{"compound": "Tl3Y2", "space_group": "P4/m", "method": "r2SCAN", "remark": "with spin-orbit coupling", "energy above competing phases [meV/atom]": 36}
{"compound": "AlAuY2", "space_group": "Amm2", "method": "r2SCAN", "remark": "with spin-orbit coupling", "energy above competing phases [meV/atom]": 32}